Computed values

tetragonal LaFeSi in P4/nmm, #129, [001] axis strained uniaxially by -1.5% by DFT-PBEsol => mean transverse strain 0.232 %